DFT results

Formula	Space group	Theory	Result
3R-cuprous ferrite (01$\bar{1}$2) surface	-	r²SCAN+U	E$_{surf}$ 0.77 J/m²
As2Te2S	P21/c	r²SCAN+rVV10	magnetization M 0.00 μ_B/atom